Calculated properties

At the r²SCAN level, the (11-20) surface of Cu2InAlO4 (space group R-3m) (4.6 Å film) shows an ionization energy of 4.53 eV. At the GGA-PBEsol level, the hexagonal Na$_{3}$Sb(10$\bar{1}$1) surface (space group P6$_{3}$/mmc) (8.3 Å film) shows an ionization energy of 2.79 eV. Experimentally, Na3Sb (P63/mmc) has an ionisation energy of 3.1 eV (film, effective photoemission threshold of photocathode).